Simulation summary

Formula	System	Functional	Remark	Energy of solution of cubic bixbyite Y<sub>2</sub>O<sub>3</sub> with formation of monoclinic HfO<sub>2</sub> [eV per Y]	ΔE<sub>vac</sub>(doped) − ΔE<sub>vac</sub>(undoped) with ΔE<sub>vac</sub> taken as dopant-side face minus far face [eV]
free-standing (111) slab of monoclinic (P21/c) Hf<sub>0.5</sub>Zr<sub>0.5</sub>O<sub>2</sub> with 6 cation layers	alternating Hf/Zr cation planes, unpassivated, 2 Y_Hf + 1 V_O per 49 Å² surface cell, dopants in the subsurface (second) cation layer	PBEsol on r²SCAN+rVV10 geometries	not checked against measurements	0.094	-0.73